HSE06+D3(BJ) gives a freestanding sheet of Ti2TeSe6 in No. 12 (thickness 1 layer) a computed smallest direct gap of 0.815 eV. r2SCAN predicts that Nb2Cu3Al(10-10) surface in No. 194 (slab thickness = 4.3 Å) has a mean nearest-neighbor separation of 2.467 Å, a height difference between the highest and lowest nuclei in the film of 2.755 Å and a separation of the closest pair of atoms of 2.414 Å. SevenNet-0 (machine-learned potential) gives the (100) surface of CoPS in Pca21 (8.0 Å film) a surface energy γ of 0.61 J m⁻². rMS-RPBEl predicts that a neutral nickel-on-palladium antisite defect (Ni_Pd) in SrPdNiSb2 in No. 129 (relative to the pure elements, supercell of 30 atoms) (remark: doubtful: it includes the strain energy of another functional's geometry) has an energy of formation of 0.64 eV. r2SCAN+rVV10 predicts that Se8Te3O in No. 5 (remark: doubtful: it relaxed to a cell whose proportions differ from the given one's by over 8%) has a strong optical absorption onset E_onset at 10 μm⁻¹ of 1.666 eV, a R(589 nm) of 43.20 %, a 589 nm refractive index of 4.320, an extinction coefficient at 589 nm of 1.457, a 193 nm refractive index of 1.731 and an extinction coefficient at 193 nm of 1.326. LDA predicts that GeSi3C in No. 166 has a density of electronic states g(E) within roughly 0.4 eV on either side of the Fermi level of 0.081 states/eV per atom. PBEsol predicts that BiAl2BO6 in No. 5 has an avg. distance from B to its 3 NNs of 1.478 Å and an avg. distance from Al to its 3 NNs of 1.769 Å. r2SCAN gives a neutral rhodium-on-titanium antisite defect (Rh_Ti) in TiRh2Si in No. 139 (supercell size: 32 atoms) a density of electronic states g(E) within roughly 0.4 eV on either side of the Fermi level of 0.435 states/eV per atom. HSE06 gives aluminum at the tin position (Al_Sn) in SnSi9 in No. 82 (on 1 of 4 sublattice sites) (remark: doubtful: it includes the strain energy of another functional's geometry) a substitution energy of 0.71 eV. r2SCAN predicts that La6In2CO in No. 225 has a density of electronic states g(E) within roughly 0.4 eV on either side of the Fermi level of 0.511 states/eV per atom. WC gives ScGeO(100) surface in No. 129 (slab thickness = 5.5 Å) a computed bandgap of 0.00 eV. r2SCAN gives AgNi2Pd2Sn in Imm2 a cell volume per atom of 15.2 Å³ per atom. optB86b-vdW gives As substituting for Se (site 3 of 4) in Hf2ZrSnSe8 in P2/m (1 in 16) a computed E_LUMO − E_HOMO of 0.000 eV. LDA gives germanium at the carbon position (Ge_C) in Zr3AlC2 MAX phase (6.25% Ge substitution) a density of electronic states g(E) within roughly 0.4 eV on either side of the Fermi level of 0.322 states/eV per atom. mBEEF gives NdOBr in P4/nmm a magnetization M of 1.00 μB/atom. PET-OMat-S (machine-learned potential) gives InGa2NAs2 in No. 44 a formation energy per atom of -0.10 eV atom⁻¹. PET-OMat-S (machine-learned potential) predicts that URh2Ge2(100) surface in No. 129 (slab thickness = 8.3 Å) (remark: not the ground state) has a surface energy γ of 1.18 J m⁻². rVV10 predicts that a neutral Te-on-Co antisite (next to 2 Br and 4 Te) in Co2Te2ClBr in Pmm2 (24-atom cell, from the pure elements) has an energy of formation of 1.38 eV. BEEF-vdW gives a (110)-oriented slab of ScZr4N5 (≈10-Å-thick layer, film plane {210} in the underlying cubic frame) a work function φ of 2.79 eV. HSE06 gives a neutral silver-on-zirconium antisite defect (Ag_Zr) in MgZrPdAg in No. 216 (supercell size: 32 atoms) a density of electronic states g(E) within roughly 0.4 eV on either side of the Fermi level of 0.524 states/eV per atom. AM05 predicts that FePt2Ni6 in No. 12 has a density of electronic states g(E) within roughly 0.2 eV on either side of the Fermi level of 1.231 states/eV per atom, a spin polarization around the Fermi energy of -55.68 % and a max. atomic spin moment m_s of 2.885 μB. PET-MAD-S 1.6 (machine-learned potential) gives MgLaZn2In in No. 119 a G_VRH of 27.47 GPa, an isotropic Young's modulus in the Voigt–Reuss–Hill (VRH) scheme of 71.97 GPa, a c11 of 87.95 GPa, a c12 of 51.85 GPa, a c13 of 50.61 GPa and a c33 of 86.06 GPa. PBEsol predicts that Sc4CN(010) surface in No. 12 (slab thickness = 4.9 Å) has a computed bandgap of 0.00 eV. HLE17 predicts that a neutral O vacancy (4-fold site) in CaMgTi2O6 in R3 (40-atom cell) has a computed largest spacing between adjacent energy levels near the Fermi level of 2.855 eV and a computed E_LUMO − E_HOMO of 0.636 eV. PET-MAD-S 1.6 (machine-learned potential) gives Ca2CdAsSb in No. 36 a cell volume per atom of 27.8 Å³ per atom. PBEsol gives iridium at the cobalt position (Ir_Co) (site 2 of 3) in Co5Cu2Al7 in No. 123 (10% Ir substitution) a density of electronic states g(E) within roughly 0.4 eV on either side of the Fermi level of 0.405 states/eV per atom. PET-OMat-S (machine-learned potential) gives a neutral zirconium-on-aluminum antisite defect (Zr_Al) (site 1 of 8) in Zr3NbAl12 in No. 99 (relative to the pure elements, supercell of 64 atoms) an energy of formation of 0.59 eV. PET-OMat-S+D3(BJ) (machine-learned potential) predicts that Ag2HgGeTe2Se2 in P1 has a cell volume per atom of 28.5 Å³ per atom. PBEsol predicts that Ni3In2(10-10) surface in No. 194 (slab thickness = 9.0 Å) has a density of electronic states g(E) within roughly 0.2 eV on either side of the Fermi level of 0.638 states/eV per atom. PBEsol predicts that arsenic at the selenium position (As_Se) in AgIn5S4Se4 in No. 111 (on 1 of 8 sublattice sites) has a substitution energy of 1.32 eV. PBEsol predicts that a (010) film of Mn2Rh3Ge (about 13 Å thick (on the ordered crystal's own axes), with Re for the outermost Mn) (remark: doubtful) has a mean nearest-neighbor separation of 2.559 Å, a vertical height h between the lowest and highest atoms of 11.04 Å and a substituent–host nearest-neighbor distance in the film of 2.526 Å. r2SCAN gives Co5Ga4Al(101) surface in No. 123 (slab thickness = 11.1 Å) (remark: doubtful) a density of electronic states g(E) within roughly 0.2 eV on either side of the Fermi level of 0.388 states/eV per atom, a spin polarization around the Fermi energy of 14.68 % and a max. atomic spin moment m_s of 1.871 μB.